Computed values

compound & case & theory & remark & result \\
\hline
clean TiN(100) surface & MoOF4 adsorbed on a full inhibitor layer of aniline (bound by aniline → C6H6N* + ½ H2; 4.5 per nm²), at a gas pressure of 10 Pa, in a 1.78 nm² simulation cell & transition-state theory on rev-vdW-DF2//r2SCAN+rVV10 & not checked against measurements; the adsorbed precursor is ionized, so this holds only at about one per cell; with estimated vibrations & log10 θ$_{mol}$,eq (fractional, non-reactive) at 400 °C -7.5 \\
a-SiO$_2$ with an OH site density of 4.1 sites/nm² & isopropoxodimethylaluminium adsorbed on a full inhibitor layer of acetic acid (bound by AcOH + OH* → C2H3O2* + H2O; 3.4 per nm²), at a gas pressure of 10 Pa, in a 1.45 nm² simulation cell & transition-state theory on ωB97M-V//r2SCAN+rVV10 & not checked against measurements; one patch of a glass that a learned potential made; the slab has a lower form; with estimated vibrations & log10 θ$_{mol}$,eq (fractional, non-reactive) at 250 °C -3.0 \\
a-Al$_2$O$_3$ with an OH site density of 7.2 sites/nm² & MoO2Cl2 adsorbed on a full inhibitor layer of butyltrihydroxysilane (bound by Si(nBu)(OH)3 + OH* → SiC4H11O3* + H2O; 3.6 per nm²), less one molecule per cell,, at a gas pressure of 10 Pa, in a 1.11 nm² simulation cell & transition-state theory on rev-vdW-DF2//r2SCAN+rVV10 & not checked against measurements; one patch of a glass that a learned potential made; the reference layer relaxed to a lower form; the slab has a lower form; with estimated vibrations & log10 θ$_{mol}$,eq (fractional, non-reactive) at 400 °C -8.0 \\
clean Ru(0001) & tetrakis(tert-butoxo)hafnium adsorbed on a full inhibitor layer of pyridine (bound by pyridine → pyridine*; 2.5 per nm²), less one molecule per cell,, at a gas pressure of 10 Pa, in a 1.57 nm² simulation cell & transition-state theory on optB88-vdW//r2SCAN+rVV10 & not checked against measurements; with estimated vibrations & log10 θ$_{mol}$,eq (fractional, non-reactive) at 250 °C -5.4 \\
β-Si3N4(0001) with 6.0 Cl and 6.0 NH per nm² & Mo(CO)6 adsorbed, 1.50 nm² cell, gas at 10 Pa & transition-state theory on rev-vdW-DF2//r2SCAN+rVV10 & not checked against measurements & log10 θ$_{mol}$,eq (fractional, non-reactive) at 250 °C -10.5 \\
clean W(110) & butylsilane adsorbed, at a gas pressure of 10 Pa, in a 1.13 nm² simulation cell & transition-state theory on optB88-vdW//r2SCAN+rVV10 & not checked against measurements & log10 θ$_{mol}$,eq (fractional, non-reactive) at 250 °C 0.0 \\
clean Mo(110) & MoOCl4 adsorbed on a full inhibitor layer of acetylacetone (enol) (bound by Hacac → C5H7O2* + ½ H2; 3.3 per nm²), at a gas pressure of 10 Pa, in a 1.54 nm² simulation cell & transition-state theory on rev-vdW-DF2//r2SCAN+rVV10 & not checked against measurements; each molecule is taken to wait as the bound ion; the adsorbed precursor is ionized, so this holds only at about one per cell; with estimated vibrations & log10 θ$_{mol}$,eq (fractional, non-reactive) at 400 °C -1.0 \\
a-HfO$_2$ with an OH site density of 6.7 sites/nm² & tetrakis(dimethylamido)hafnium adsorbed on a full inhibitor layer of CF3COOH (bound by CF3COOH + OH* → C2O2F3* + H2O; 4.2 per nm²), less one molecule per cell,, at a gas pressure of 10 Pa, in a 1.19 nm² simulation cell & transition-state theory on optB88-vdW//r2SCAN+rVV10 & not checked against measurements; one patch of a glass that a learned potential made; with estimated vibrations & log10 θ$_{mol}$,eq (fractional, non-reactive) at 250 °C -4.6 \\
bare Cu(111) & N,N-dimethylaniline adsorbed, 0.88 nm² cell, gas at 10 Pa & transition-state theory on rev-vdW-DF2//r2SCAN+rVV10 & this method missed its lab check on desorption & log10 θ$_{mol}$,eq (fractional, non-reactive) at 250 °C -4.6 \\
m-ZrO$_2$($\bar{1}$11) hydroxylated with 4.5 bridging OH nm⁻² & HfI4 adsorbed, at a gas pressure of 10 Pa, in a 1.33 nm² simulation cell & transition-state theory on HSE06-D3(BJ)//r2SCAN+rVV10 & not checked against measurements; includes a rearrangement of the surface & log10 θ$_{mol}$,eq (fractional, non-reactive) at 250 °C 0.0 \\
amorphous TiO2 with 4.1 OH per nm², carrying the product of O-H* + MoCl5 → O-MoCl4* + HCl & H2 adsorbed, 1.46 nm² cell, gas at 10 Pa & transition-state theory on optB88-vdW//r2SCAN+rVV10 & not checked against measurements; one patch of a glass that a learned potential made & log10 θ$_{mol}$,eq (fractional, non-reactive) at 250 °C -7.8 \\